Task: estimate the rev-vdW-DF2 result for 5-layer MoS$_{2}$ in the AbA CaC AcA CaC AcA stacking sequence (sites labeled bottom to top, uppercase for anions and lowercase for cations) (remark: not checked against measurements; this method probably binds layers somewhat too strongly).
Answer: interlayer adhesion energy per interface 22.74 meV Å⁻²